Computed values

Task: estimate the ωB97X-D3(BJ) result for the initial complex formed between MoI4 and SiCl2 in the gas phase en route to the insertion product Mo(SiCl2I)I3 (triplet).
Answer: molar entropy at 298 K and 1 bar referenced to the isolated reactants -172.4 J/(mol K), molybdenum–chlorine interatomic distance for the additional bond joining the reactants 2.57 Å, Mayer bond order (MBO) of the additional Mo–Cl bond linking the reactants 0.49, sum of Hirshfeld charges on the atoms of the first reactant -0.04 e and sum of atomic spin populations over the first reactant 1.94

Task: estimate the r2SCAN+rVV10 result for Hf(NMe2)4 adsorbed on bare diamond(100), with symmetric dimers (2×1) (coverage 0.99 per nm², intact) (remark: this method missed its lab check; partly dissociated, with a bond stretched by over 18%; at best metastable, as a reacted form is lower in r2SCAN+rVV10).
Answer: adsorption energy E_ads (negative = exothermic) -3.31 eV

Task: estimate the r2SCAN+rVV10 result for the band of the Si-O stretch of OH bonded to Si (mixed with the motion of the slab's own bonds; the higher in wavenumber of 2 such; one mode per cell) at the reacting site before the step O-MoCl4* + H2O → O-MoCl3(OH)* + HCl (earlier: MoCl5 binds at O-H and loses Cl as HCl) on α-cristobalite SiO2(101) surface with 4.9 single silanol groups per nm² (1.6 nm² cell) (remark: such values missed their lab check in r2SCAN+rVV10).
Answer: vibrational frequency in the harmonic approximation 966 cm^-1

Q: What does HSE06 on r2SCAN geometries give for an O atom (bonded to 1 In, 1 Ga and 1 Zn; 3.98 Å from the defect) at an O vacancy (charge 0; the missing O was bonded to 2 In, 1 Ga and 1 Zn; nearest metals Zn at 1.5 Å, Ga at 1.7 Å, In at 2.2 Å, In at 2.7 Å and In at 3.2 Å) in a-InGaZnO (In:Ga:Zn = 3:2:1) (remark: such values missed their lab check; a learned potential made the glass)?
A: The C_Q (e²qQ/h) of ¹⁷O is 6.85 MHz.

Q: What does HSE06 hybrid DFT give for Rh incorporated on the Si sublattice (Rh(Si)) in 4H-carborundum in P63mc (4H polytype, charge 0, spin 1/2, on the hexagonal site of Si, about Cs symmetry, nucleus: C with 3 Si at 1.86 to 1.89 Å and 1 Rh at 1.98 Å, 1.98 Å from the atom with the most spin)?
A: The principal ¹³C hyperfine coupling constant of smallest magnitude is -4.32 MHz, the middle principal component of the carbon-13 HFC tensor (ordered by magnitude) is -5.38 MHz, the ¹³C hyperfine tensor eigenvalue with the largest absolute value is 12.7 MHz and the core spin-polarisation contribution to the ¹³C Fermi contact term is -4.89 MHz.

Q: What does HSE06 ΔSCF on r2SCAN+rVV10 geometries give for a surface O atom (bonded to 2 Ga, and to Si of the adsorbate; 0.6 Å below the adsorbate-free surface's top heavy atom) beside the adsorbed product of the step O-H* + Si2Cl6 → O-Si(SiCl3)Cl2* + HCl (SiCl3 = trichlorosilyl) on hydroxylated β-Ga2O3(010), with 5.8 terminal OH and 5.8 bridging OH per nm² (coverage 0.73 per nm²) (remark: its lab check passed, but had no case like this; the product may have lower forms)?
A: The E_B(O 1s) (adsorbate-free surface E_vac = 0, calibrated to one experimental line) is 536.27 eV and the O 1s relative binding energy (substrate line set to zero) is 0.51 eV.

Q: What does LC-ωPBE-D3(BJ)/SMD//B3LYP-D4 give for Si nitride Si-N bond cleavage by OH⁻ (Si(NH2)3-NH2 cluster, aqueous phase) (6 further explicit waters, etchant at 1 mol/L, associative path) (remark: this method missed its lab check)?
A: The reactant-complex free energy at 25 °C, referenced to the free reactants is 14.0 kJ mol⁻¹, the activation free energy from the separated reactants to the first transition state (Si–O bond formation) at 25 °C is 51.4 kJ mol⁻¹, the Gibbs free energy of the first intermediate (adduct) relative to the separated reactants at 25 °C is 22.2 kJ mol⁻¹, the relative Gibbs energy of the adduct INT2 (25 °C, separated reactants as zero) is 3.3 kJ mol⁻¹, the free energy of adduct intermediate IM3 with respect to the isolated reactants at 25 °C is 6.2 kJ mol⁻¹ and the free energy of the product complex with respect to the isolated reactants at 25 °C is -49.1 kJ mol⁻¹.

Task: estimate the PBEsol ΔSCF on r2SCAN+rVV10 geometries result for a C atom (bonded to 3 H and C; one of 4 alike) of intact adsorbed Si(OEt)4 on Mo(110) slab with a p(2×1) array of O adatoms in threefold-coordinated hollows (½ monolayer) (coverage 0.89 per nm²) (remark: its lab check passed, but had no case like this; at best metastable, as a reacted form is lower; the hole is probably overscreened in this small cell).
Answer: C 1s core-level binding energy relative to E_F (calibrated against one experimental peak) 285.15 eV